Simulation summary

| crystal | symmetry | theory | result |
|---|---|---|---|
| Ga2PtLa | Cmmm | r2SCAN meta-GGA | calculated band gap 0.00 eV |
| NaCu2VSe4 | P-42m | r2SCAN meta-GGA | volume 27.5 Å³/atom |